Computed values

We ran r²SCAN on the (100) face of LuNi2B2C (I4/mmm) (6.9-Å-thick slab) and found that its density of states within about 0.2 eV of the Fermi level is 0.463 states/eV per atom.